Simulation summary

We ran PBEsol on r2SCAN geometries on substitutional Ni on the Si site in ruthenium monosilicide in Pm-3m (remark: not checked against measurements; may not be converged with the cell's size) and found that its solution energy (against bulk Ni and bulk Si) is 1.11 eV.
When interstitial B in divanadium nitride in P-31m (lowest-energy site, α-rhombohedral B reference) is calculated with PBEsol on rescaled r2SCAN geometries (remark: not checked against measurements; the lowest interstitial has a host atom off its site, which may take a high barrier to reach; in the undisturbed crystal it would dissolve less, bind to vacancies more strongly and perhaps move faster), the solution energy (without zero-point energy) is 0.66 eV.